First-principles data

## RuH₂(PF₃)₂* dissociation to RuH(PF₃)₂* + H* over the Ru/Si-terminated CsCl-type RuSi(110) slab
rev-vdW-DF2 results
Ru–H distance in the transition state, breaking bond: 2.62 Å
modulus of the imaginary harmonic frequency of the transition structure on a rigid slab: 164 cm^-1
net atomic Bader charges summed over the adsorbate in the transition state: -0.38 e
zero-point energy contribution to the forward activation barrier: 0.01 eV

## the reaction RuH(PF3)2* → Ru(PF3)2* + H* on Ru(0001)
rev-vdW-DF2 results
Ru–H distance in the transition state, breaking bond: 2.56 Å
modulus of the imaginary harmonic frequency of the transition structure on a rigid slab: 390 cm^-1
net atomic Bader charges summed over the adsorbate in the transition state: -0.39 e
zero-point energy contribution to the forward activation barrier: 0.00 eV